First-principles data

corundum (Al2O3), Co atom occupying an Al lattice site (Co_Al), charge -1, spin 3/2, about C3 symmetry, nucleus: Al with 6 O at 1.81 to 1.98 Å, 3.57 Å from the atom with the most spin, mean of 3 alike by HSE (remark: the isotropic part lacks core polarization) -> smallest-magnitude principal component of A(²⁷Al) 0.02 MHz, intermediate-magnitude principal value of the ²⁷Al hyperfine tensor 0.20 MHz, ²⁷Al principal hyperfine constant Aii (largest in magnitude) 1.40 MHz
free-standing (101)-oriented anatase TiO2 film (I41/amd, 6 cation layers thick), 2×1 cell, bare, doped with 1 N for O and 1 F for O per 39 Å² cell, dopants in the outermost cation layer by r²SCAN+rVV10 (remark: this method missed its lab check) -> segregation energy relative to dopants at the film center (negative when segregation is favored) -0.404 eV per N